Simulation summary

tetragonal CsK2In2AlSe6 [I4cm, #108]
functional: r²SCAN+rVV10
mass density: 4.53 g/cc
E_hull (compound itself excluded from the hull): 30 meV/atom
crystal binding energy relative to isolated atoms: 3.50 eV/atom

tetragonal Ta4PtZn2 [I4/mmm, #139]
functional: DFT-r2SCAN
mass density: 15.09 g/cc
E_hull (compound itself excluded from the hull): 260 meV/atom
crystal binding energy relative to isolated atoms: 5.85 eV/atom
electronic density of states at the Fermi level N(EF): 0.71 per eV per atom

hexagonal CoBe4Si [P-6m2, #187]
functional: DFT-r2SCAN
mass density: 4.00 g/cc
E_hull (compound itself excluded from the hull): 82 meV/atom
crystal binding energy relative to isolated atoms: 4.19 eV/atom
electronic density of states at the Fermi level N(EF): 0.30 per eV per atom

cubic Ru2ZnSn [Fm-3m, #225]
functional: DFT-PBEsol
mass density: 10.89 g/cc
E_hull (compound itself excluded from the hull): 95 meV/atom
electronic density of states at the Fermi level N(EF): 1.11 per eV per atom

trigonal Nb3TeI7 [P3m1, #156]
functional: r²SCAN+rVV10
mass density: 6.07 g/cc
E_hull (compound itself excluded from the hull): -39 meV/atom
crystal binding energy relative to isolated atoms: 3.67 eV/atom

Ge23N32Te [R-3m]
functional: r²SCANh
mass density: 6.65 g/cc

monoclinic Y2HfSnW2O12 [Pc, #7]
functional: DFT-r2SCAN
mass density: 7.77 g/cc
crystal binding energy relative to isolated atoms: 6.67 eV/atom

Mn5O8 [C2/m]
functional: r²SCAN+U
mass density: 4.89 g/cc
E_hull (compound itself excluded from the hull): 0 meV/atom
measured: density 4.85 g/cm³ (monoclinic, 293 K)

trigonal Th2HfSe6 [P-31m, #162]
functional: r²SCAN+rVV10
mass density: 6.74 g/cc
E_hull (compound itself excluded from the hull): 128 meV/atom
crystal binding energy relative to isolated atoms: 5.70 eV/atom

triclinic NiPtO3 [P-1, #2]
functional: r²SCAN+U
mass density: 9.80 g/cc
E_hull (compound itself excluded from the hull): 29 meV/atom

orthorhombic BaPd [Cmcm, #63]
functional: DFT-r2SCAN
mass density: 6.61 g/cc
crystal binding energy relative to isolated atoms: 3.65 eV/atom
electronic density of states at the Fermi level N(EF): 0.139 per eV per atom

Hf2B3 [Cmcm]
functional: DFT-r2SCAN
mass density: 11.67 g/cc
E_hull (compound itself excluded from the hull): 7 meV/atom
crystal binding energy relative to isolated atoms: 7.21 eV/atom
electronic density of states at the Fermi level N(EF): 0.23 per eV per atom

cinnabar-type HgTe
functional: r²SCAN+rVV10
mass density: 8.79 g/cc
crystal binding energy relative to isolated atoms: 1.75 eV/atom
measured: HgTe (F-43m): density 8.17 g/cm³, cohesive energy 1.6 eV per atom (298 K)

CaO2 [P42/mnm]
functional: DFT-r2SCAN
mass density: 3.09 g/cc
E_hull (compound itself excluded from the hull): 143 meV/atom
crystal binding energy relative to isolated atoms: 4.61 eV/atom
measured: CaO2 (I4/mmm): density 3.23 g/cm³

triclinic CaY6Mn5O18 [P1, #1]
functional: r²SCAN+U
mass density: 5.44 g/cc
E_hull (compound itself excluded from the hull): 33 meV/atom

AlW2O6 [P42/mnm]
functional: SCAN
mass density: 8.90 g/cc
electronic density of states at the Fermi level N(EF): 0.30 per eV per atom

trigonal CaY11Rh6Pt30 [P-3m1, #164]
functional: DFT-r2SCAN
mass density: 15.24 g/cc
E_hull (compound itself excluded from the hull): 47 meV/atom
crystal binding energy relative to isolated atoms: 6.15 eV/atom
electronic density of states at the Fermi level N(EF): 0.75 per eV per atom

tetragonal Y16AlSi11 [P-4, #81]
functional: DFT-r2SCAN
mass density: 4.26 g/cc
E_hull (compound itself excluded from the hull): 39 meV/atom
crystal binding energy relative to isolated atoms: 5.09 eV/atom
electronic density of states at the Fermi level N(EF): 0.28 per eV per atom

tetragonal Ba3Sr2Sc4NbO13 [P4/mmm, #123]
functional: DFT-r2SCAN
mass density: 5.29 g/cc
E_hull (compound itself excluded from the hull): 47 meV/atom
crystal binding energy relative to isolated atoms: 6.38 eV/atom
electronic density of states at the Fermi level N(EF): 0.08 per eV per atom

orthorhombic CaLuYO4 [Pnma, #62]
functional: DFT-r2SCAN
mass density: 6.53 g/cc
E_hull (compound itself excluded from the hull): 39 meV/atom
crystal binding energy relative to isolated atoms: 6.77 eV/atom

MgWN2 [P21/m]
functional: DFT-r2SCAN
mass density: 9.82 g/cc
E_hull (compound itself excluded from the hull): 240 meV/atom
crystal binding energy relative to isolated atoms: 5.65 eV/atom
electronic density of states at the Fermi level N(EF): 0.23 per eV per atom

monoclinic Li4ScHf2N5 [P21/c, #14]
functional: DFT-r2SCAN
mass density: 6.82 g/cc
E_hull (compound itself excluded from the hull): 2 meV/atom
crystal binding energy relative to isolated atoms: 5.41 eV/atom

orthorhombic Ni3Sb [Cmcm, #63]
functional: DFT-r2SCAN
mass density: 9.31 g/cc
E_hull (compound itself excluded from the hull): 69 meV/atom
crystal binding energy relative to isolated atoms: 4.18 eV/atom
electronic density of states at the Fermi level N(EF): 0.78 per eV per atom

orthorhombic NdCuO3 [Pnma, #62]
functional: r²SCAN+U
mass density: 6.92 g/cc
E_hull (compound itself excluded from the hull): 50 meV/atom